DFT results

With r2SCAN+D3(BJ), we obtain for Ge substituting for B in H4CuBO4Cl (P4/n) (1 in 4) a substitution energy E_sub of 3.1 eV.

With r2SCAN+D3(BJ), we obtain for Bi substituting for Te (site 2 of 3) in Zr2Ti2Se5Te3 (P1) (1 in 9) (remark: doubtful: it includes the strain energy of another functional's geometry) a substitution energy E_sub of 1.5 eV.

Calculations on the Hf_Nb defect in Sc₂NbSi₂ (P4/mbm) (1 in 6) with PET-OMat-S (machine-learned potential) yield a substitution energy E_sub of -0.1 eV.

Calculations on the As_Se defect (next to 3 Cu and 1 Hf) in Cu₂HfSe₂Te (P1̄) (1 in 8) with PET-OMat-S (machine-learned potential) yield a substitution energy E_sub of 1.6 eV.

Calculations on Hf substituting for Ta in TaW6Mo (P4/mmm) (1 in 4) with MS-B86bl (remark: doubtful: it includes the strain energy of another functional's geometry) yield a substitution energy E_sub of 0.3 eV.

With rVV10, we obtain for the Te_Se defect in 1T-VSe₂ (1 in 18) a substitution energy E_sub of 0.6 eV.

Calculations on the Ga_Ge defect (next to 2 S and 4 Se) in Sn₂Ge₂SSe₇ (Pm) (1 in 4) with LDA (remark: doubtful: it includes the strain energy of another functional's geometry) yield a substitution energy E_sub of -0.4 eV.

With r2SCAN+rVV10, we obtain for the F_O defect in LiNbO3-type NiTiO₃ (1 in 24) (remark: not the ground state; doubtful: it includes the strain energy of another functional's geometry) a substitution energy E_sub of 0.4 eV.

With HSE06, we obtain for the Nb_Zr defect (next to 3 Ir and 4 P) in Zr₂IrP (P1̄) (1 in 16) a substitution energy E_sub of 1.0 eV.

Calculations on the Fe_Rh defect in V₆RhGa (Pm3̄) (1 in 4) with TM (remark: doubtful: it includes the strain energy of another functional's geometry) yield a substitution energy E_sub of 0.7 eV.

Calculations on the Sb_S defect (site 3 of 5) in Hf₄NbS₁₀ (C2/m) (1 in 30) with SevenNet-0 (machine-learned potential) (remark: doubtful: it includes the strain energy of another functional's geometry) yield a substitution energy E_sub of 2.1 eV.

Calculations on the Bi_Si defect in SiP₂O₇ (P2₁/c) (1 in 4) with BLYP (remark: doubtful: it includes the strain energy of another functional's geometry) yield a substitution energy E_sub of 6.8 eV.

Calculations on the Pb_Si defect in Zr₂Si (I4/mcm) (1 in 8) with optB88-vdW (remark: doubtful: it includes the strain energy of another functional's geometry) yield a substitution energy E_sub of 2.2 eV.

With PET-MAD-S 1.6 (machine-learned potential), we obtain for the P_S defect (site 2 of 4) in a sheet of Hf₄ZrS₈Te₂ (1 in 24) a substitution energy E_sub of 2.3 eV.

Calculations on the Ta_Ti defect in TiMoCu (P4/nmm) (1 in 8) with r2SCAN-L (remark: doubtful: it includes the strain energy of another functional's geometry) yield a substitution energy E_sub of 0.5 eV.

With PBEsol, we obtain for the As_Ge defect (6-fold site) in Ni₃Ge₂ (P2/c) (1 in 12) a substitution energy E_sub of 0.3 eV.

Calculations on the Ga_Zn defect in Ba₂CuZnO₄ (P4/mmm) (1 in 4) with MACE-MPA-0 (machine-learned potential) (remark: doubtful) yield a substitution energy E_sub of -0.1 eV.

Calculations on the K_Sr defect in BaSrPtZn (R3m) (1 in 7) with AM05 (remark: doubtful: it includes the strain energy of another functional's geometry) yield a substitution energy E_sub of 0.9 eV.

With optB88-vdW, we obtain for the Ta_Nb defect (12-fold site) in Nb₅Se₄ (I4/m) (1 in 15) (remark: doubtful: it includes the strain energy of another functional's geometry) a substitution energy E_sub of 0.2 eV.

Calculations on the Cd_K defect in KTaO₃ (Pm3̄m) (1 in 8) with r2SCAN (remark: doubtful) yield a substitution energy E_sub of 3.7 eV.

With r2SCAN, we obtain for the Si_B defect (site 1 of 2) in GaB₄P₅ (Imm2) (1 in 12) a substitution energy E_sub of 1.6 eV.

Calculations on the Pb_Al defect (site 2 of 6) in AgCu₃Al₆ (P3m1) (1 in 18) with r2SCAN yield a substitution energy E_sub of 1.3 eV.

With r2SCAN, we obtain for the Ca_Nd defect in NdNi₂P₂ (I4/mmm) (1 in 5) (remark: doubtful: it includes the strain energy of another functional's geometry) a substitution energy E_sub of 0.6 eV.

With MACE-MPA-0 (machine-learned potential), we obtain for Bi substituting for Zr in HfZr2NbN4 (P4/mmm) (1 in 8) a substitution energy E_sub of 7.4 eV.

With PBEsol, we obtain for the Co_Ni defect (site 1 of 2) in MgNi₂IrO₆ (R3) (1 in 8) a substitution energy E_sub of -0.5 eV.

Calculations on the Rh_Co defect in TaRuCoPt (Pmmm) (1 in 8) with LDA (remark: doubtful: it includes the strain energy of another functional's geometry) yield a substitution energy E_sub of -0.4 eV.

Calculations on the Nb_Mo defect in CsVMo₂O₈ (P3̄) (1 in 6) with r2SCAN (remark: doubtful: the run may have ended in a false, metastable or unconverged electronic or spin state) yield a substitution energy E_sub of -1.9 eV.

Calculations on Hf substituting for Fe (site 2 of 2) in FeSi2 (Cmce) (1 in 16) with LDA (remark: doubtful: it includes the strain energy of another functional's geometry) yield a substitution energy E_sub of 3.6 eV.

Calculations on Mg substituting for Ti in baddeleyite-type TiO2 (P21/c) (1 in 8) with HSE06 (remark: doubtful: it includes the strain energy of another functional's geometry) yield a substitution energy E_sub of 7.2 eV.

Calculations on O substituting for N in In5AlNP5 (P1) (1 in 4) with r2SCAN+D3(BJ)-ATM (remark: doubtful: it includes the strain energy of another functional's geometry) yield a substitution energy E_sub of -2.5 eV.

Calculations on the Co_Mo defect in molybdenite (MoS₂) (P6₃/mmc) (1 in 8) with PET-OMat-S (machine-learned potential) (remark: doubtful: it includes the strain energy of another functional's geometry) yield a substitution energy E_sub of 3.2 eV.

Calculations on the Ti_Hf defect in CaHfCu₄Al₂ (P6̄m2) (1 in 4) with PBEsol yield a substitution energy E_sub of 0.2 eV.